{"formula": "monoclinic Cs3KPb2O6", "sg": "#6", "xc": "HSE03", "remark": "doubtful: it includes the strain energy of another functional's geometry", "enthalpy of mixing ΔH_mix from the Cmcm end members Cs2PbO3 and K2PbO3 [meV per atom]": 4.176}